Simulation summary

Formula; Symmetry; Method; Result
Ca5MgWO6F6(1 0 0) slab; P1; r2SCAN; surface energy 0.72 J m⁻²
Pt2GaGe2; P63/mmc; r2SCAN; bulk modulus B 139 GPa